formula & space group & system & functional & lattice constant a [Å] & lattice constant b [Å] & lattice constant c [Å] & mean distance from the doped site to its 4 nearest neighbours [Å] & change in volume per atom [%] \\
\hline
CdZn$_3$S$_3$Se & Cm & P$_{S}$ center (site 2 of 6), x_P = 8.33% & GGA-PBEsol & 25.96 & 3.885 & 6.777 & 2.379 & 0.040 \\